Computed values

According to GGA-PBEsol, Ir self-diffusion along the Σ5 (001) twist grain boundary in fcc Ir (remark: the same calculation in r2SCAN missed its lab check; may depend on the cell's width) has a self-interstitial migration barrier along [310] (Ir) of 0.90 eV and a self-interstitial migration barrier along [$\bar{1}$30] (Ir) of 0.90 eV.